First-principles data

When F_O in zircon-type ZrSiO₄ (charge 0, spin 1/2, about Cs symmetry, nucleus: Si with 4 O at 1.62 to 1.63 Å, 3.54 Å from the atom with the most spin) is calculated with r2SCAN on HSE06 geometries (remark: this charge is never the stable one), the Voronoi spin population of the atom is 0.002 electrons.

We ran PBEsol on HSE06 geometries on the Ge_Si–Cuᵢ complex in Si (charge 0, spin 1/2, about C2v symmetry, nucleus: Si with 4 Si at 2.35 Å, 4.77 Å from the atom with the most spin, mean of 2 alike) (remark: probably depends on the cell's size) and found that its Voronoi spin population of the atom is 0.025 electrons.

When the Si_Ga–V_Ga complex in GaP (charge +1, spin 3/2, about Cs symmetry, nucleus: Ga with 4 P at 2.34 to 2.39 Å, 5.98 Å from the atom with the most spin, mean of 2 alike) is calculated with PBEsol on HSE06 geometries (remark: the ground state is unsure; not a gapped ground state in this method), the Voronoi spin population of the atom is 0.014 electrons.

We ran PBEsol on HSE06 geometries on the Sr_Hf–Ti_Hf complex in monoclinic HfO₂ (charge -1, spin 1/2, about C1 symmetry, nucleus: Ti with 6 O at 1.84 to 2.17 Å, part of the defect, 2.85 Å from the atom with the most spin) (remark: this charge is never the stable one) and found that its Voronoi spin population of the atom is -0.010 electrons.

When the Hf_Zr–Ti_Zr complex in monoclinic ZrO₂ (charge -1, spin 1/2, about C1 symmetry, nucleus: Zr with 7 O at 2.06 to 2.29 Å, 3.43 Å from the atom with the most spin) is calculated with r2SCAN on HSE06 geometries, the Voronoi spin population of the atom is 0.006 electrons.

When the Ga_Si–Mg_Si complex in α-quartz SiO₂ (charge 0, spin 1/2, about C1 symmetry, nucleus: Si with 4 O at 1.60 to 1.62 Å, 3.58 Å from the atom with the most spin) is calculated with DFT-HSE06, the Voronoi spin population of the atom is 0.000 electrons.

We ran r2SCAN on HSE06 geometries on Cr_Si in zinc-blende Si₀.₅Ge₀.₅ (an ordered alloy, charge -1, spin 3/2, about C3v symmetry, nucleus: Si with 4 Ge at 2.37 to 2.40 Å, 4.07 Å from the atom with the most spin, mean of 3 alike) (remark: may be spin-contaminated) and found that its Voronoi spin population of the atom is 0.021 electrons.

We ran r2SCAN on HSE06 geometries on Sn_La in hexagonal La₂O₃ (charge 0, spin 1/2, about C3v symmetry, nucleus: Sn with 4 O at 2.09 to 2.10 Å, part of the defect and with the most spin) (remark: this charge is never the stable one) and found that its Voronoi spin population of the atom is 0.432 electrons.